Calculated properties

With r2SCAN meta-GGA, we obtain for a neutral boron-on-sulfur antisite defect (site 3 of 6) in Ag9BS6 (space group P1) (32-atom cell, from the pure elements) a formation energy of 3.1 eV.
With r2SCAN meta-GGA, we obtain for the (100) HgZn4Te5 surface (space group Imm2) (8.7 Å film) an electron affinity of 3.5 eV.
With DFT-LDA, we obtain for Fe3Ni (space group R-3m) a net magnetic moment of 2.0 μB/atom.
Calculations on SrB2PtO6 (space group R-3) with HSE06 hybrid DFT yield a formation energy of -2.1 eV/atom.